CuInBr$_4$ [P3m1] by r2SCAN+D4 (remark: doubtful: it includes the strain energy of another functional's geometry) → formation energy -0.70 eV per atom
L10 PtPd [P4/mmm] by PET-OMat-S (machine-learned potential) → volume 15.4 Å³ per atom
La$_2$WO$_6$ [Ccce] by PBE0@PBE → calculated band gap 5.47 eV
CaMg$_9$Co$_2$ [P6/mmm], [1$\bar{1}$00] axis strained uniaxially by +1.6% by PBE → density of states within about 0.4 eV of the Fermi level 0.777 states/eV per atom, energy relative to the unstrained cell 0.960 meV/atom, uniaxial stress, positive in tension 0.562 GPa